Neutral C_i in lanthanum zinc silicide La2ZnSi (P2_1/m) (supercell size: 32 atoms, reference: pure elements) was studied in BEEF-vdW (remark: doubtful: it includes the strain energy of another functional's geometry), where its E_f equals 0.51 eV.
Within HISS, the (101) face of Hf5Ru4Co intermetallic (P4/mmm) (6.3 Å slab) is found to have a calculated energy band gap of 0.00 eV.
Within DFT (PBEsol), the (010) ordered In0.5Al0.5Se surface (P-1) (10.1 Å slab) is found to have a calculated energy band gap of 1.11 eV.
The (010) surface of AgZnInTe3 (Cm) (4.5 Å film) was studied in vdW-DF3-opt1 (remark: doubtful: it includes the strain energy of another functional's geometry), where its surface energy per unit area equals 0.32 J/m2.
Within DFT (PBEsol), the (10-10) BiNa3Sb2Sr3 surface (P-62m) (14.2 Å slab) is found to have a valence band maximum below the vacuum level of 2.84 eV.
Within r2SCAN meta-GGA, the (0001) face of CoCu6 intermetallic (R-3m) (14.4 Å slab) is found to have an E_vac − E_F of 4.89 eV.
Within r2SCAN meta-GGA, the (010) surface of CsHg2InSe4 (I222) (12.6 Å film) is found to have a calculated minimum direct band gap of 2.125 eV.
Within HSE06 hybrid DFT, the calcium silver selenide CaAg2Se2 (P-3m1) is found to have a calculated minimum direct band gap of 1.504 eV.
The (110) surface of Y5Au4Al (P4/mmm) (5.0 Å film) was studied in r2SCAN meta-GGA, where its surface energy per unit area equals 1.11 J/m2.
The (100) surface of Ca6AuAg (I4/mmm) (5.2 Å film) was studied in HSE06 hybrid DFT (remark: doubtful: it includes the strain energy of another functional's geometry), where its surface energy per unit area equals 0.48 J/m2.
Within r2SCAN meta-GGA, ordered Ba0.125Ca0.375Sr0.5Cd (R3m) (remark: doubtful) is found to have an electronic density of states near the Fermi level (within about 0.4 eV) of 0.770 states/eV per atom.
Ag2SnSi3As6 (P1) was studied in DFT (PBEsol), where its volumetric mass density equals 5.171 g/cm³, its average nearest-neighbor distance equals 2.401 Å, its lattice parameter along the a axis equals 6.972 Å, its b-axis length equals 6.983 Å, its c-axis lattice parameter equals 6.999 Å and its avg. distance from Sn to its 4 NNs equals 2.627 Å.